Computed values

According to PBEsol, MnAu [Pm3̄m, #221] (remark: not the ground state) has a total magnetic moment per atom of 2.02 μB per atom. At the PBEsol level, FeCo [R3̄m, #166] shows a total magnetic moment per atom of 2.05 μB per atom. In the lab, FeCo (Pm-3m) shows a saturation moment per atom of 2.5 μB (0 K). According to PW91, MnMoN2 [P-6m2] (remark: not the ground state) has a total magnetic moment per atom of 0.76 μB per atom. According to optB86b-vdW+U, ZnCr2O4 [Fd-3m] (-1.2% biaxial strain in the (001) plane) (remark: not the ground state) has a total magnetic moment per atom of 0.86 μB per atom. According to HSEsol, In2VCS [P-6m2] has a total magnetic moment per atom of 0.21 μB per atom. At the r²SCAN+rVV10 level, NiBr₂ [R3̄m, #166] shows a total magnetic moment per atom of 0.67 μB per atom. At the AM05+U level, Gd₂O₃ [P4̄m2, #115] shows a total magnetic moment per atom of 2.80 μB per atom. According to PBEsol, Co2NiAgAl4 [Pmmm] (-1% uniaxial strain along [100]) has a total magnetic moment per atom of 0.11 μB per atom. According to LDA, V₄GaS₈ [F4̄3m, #216] has a total magnetic moment per atom of 0.36 μB per atom. As measured, it has a saturation moment per atom of 0.062 μB. At the PBE level, TaCrC2 [R-3m] (on the lattice of TaWC2) shows a total magnetic moment per atom of 0.49 μB per atom. According to PBEsol, Nb2TiVS8 [Cm] (+3% biaxial strain in the (001) plane) has a total magnetic moment per atom of 0.11 μB per atom. At the PBE level, beta-Mn2V2O7 [C2/m] (-1.2% uniaxial strain along [010]) shows a total magnetic moment per atom of 0.91 μB per atom. At the PW91 level, BaSrMgReO₆ [F4̄3m, #216] (-1.5% uniaxial strain along [001]) shows a total magnetic moment per atom of 0.10 μB per atom. At the PBEsol level, Mo₃CrN₄ [C2/m, #12] (at 15 GPa) shows a total magnetic moment per atom of 0.00 μB per atom. According to LDA, Fe₂SbTe [P6̄m2, #187] (+1.6% uniaxial strain along [0001]) has a total magnetic moment per atom of 0.57 μB per atom. At the LDA level, V₃Al [Pm3̄n, #223] shows a total magnetic moment per atom of 0.00 μB per atom.